Computed values

| Formula | Space group | System | lab value | Functional | Remark | Result |
|---|---|---|---|---|---|---|
| RaSnF₆ | R3̄ | - | - | TASK | - | electron effective mass m* 0.77 m_0 |
| Al3Cu4 | I4/mmm | -0.5% uniaxial strain along [001] | - | SevenNet-0 (machine-learned potential) | - | volume 13.1 Å³/atom |
| Ga₂Al₂NP₃ | P3m1 | - | - | GFN1-xTB (tight binding) | without LO-TO splitting | highest optical phonon frequency at Γ 456 1/cm |
| TiNi₂Pt | P4/mmm | (001)-plane biaxial strain: -1.5% | - | r²SCAN | - | unit cell dimension a 3.655 Å; c-axis lattice parameter 3.749 Å; mass density 11.95 g/cc; average nearest-neighbor distance ⟨dNN⟩ 2.584 Å; shortest Ti nearest-neighbour distance 2.584 Å; d_max from Ti to its first coordination shell 2.618 Å |
| MgVBr₆ | R3̄ | - | - | PBEsol+SOC | - | magnetic moment per atom 0.13 μB/atom |
| RbLiSe | P4/nmm | - | - | r²SCAN+D3(BJ) | - | volume 25.9 Å³/atom |
| silver dicyanamide (AgC₂N₃) | Pnma | P = 4 GPa | - | r²SCAN | - | electron effective mass m* 0.70 m_0 |
| t-selenium | - | uniaxial strain ε = +4.5% along [112̄0] | unstrained Se (trigonal selenium, P3121): highest zone-centre phonon = 237 cm⁻¹ (single crystal, A1, Raman) | rev-vdW-DF2 | without LO-TO splitting | highest optical phonon frequency at Γ 201 1/cm |